First-principles data

LaNi6Y2 (P6/mmm) / r²SCAN / C11: 173 GPa / C12: 104 GPa / C13: 70.7 GPa / C33: 125 GPa / C44: 35.0 GPa
Cl5CoCs3 (I4/mcm) / r2SCAN+U+rVV10 shifted to the HSE06 gap / absorption threshold for vertical transitions at α = 1 μm⁻¹: 4.74 eV / calculated blueshift of the absorption onset from the bandgap: 0.10 eV / absorption threshold for vertical transitions at α = 10 μm⁻¹: 5.87 eV / optical absorption coefficient for vertical transitions at a wavelength of 589 nm: 0.00 per μm / ideal solar cell efficiency for a 0.5 μm thick absorber with direct absorption only: 0.0 %
C10H14O3Se (P-1) / r2SCAN+rVV10 / hole effective mass along a: 2.8 m₀
BaKO4P (Pnma) / r²SCAN / average Bader volume of K: 18.7 Å³ / average Bader volume of Ba: 23.2 Å³ / average Bader volume of P: 2.8 Å³ / average Bader volume of O: 16.1 Å³
C18H17N3OS (P-1) / HSE / calculated Eg^dir: 3.70 eV / calculated SOC-corrected band gap: 3.62 eV
HfKS3 (C2/c) / r2SCAN+rVV10 / ⟨q_Bader⟩(K): 0.83 e / ⟨q_Bader⟩(Hf): 2.23 e / ⟨q_Bader⟩(S): -1.02 e
Cl6K4Sr (R-3c) / r2SCAN+rVV10 / E_above_hull: 45 meV per atom / cohesive energy: 3.65 eV per atom / ρ: 2.29 g cm⁻³
ScV2Ga4 (I4/mmm) / r²SCAN / E_f: -0.5 eV per atom